{"formula": "an extra Pd atom in amorphous InGaZnO4", "case": "Fermi level at mid-gap", "xc": "PBEsol on r2SCAN geometries", "remark": "not checked against measurements; a learned potential made the glass", "most stable charge state [e]": 2}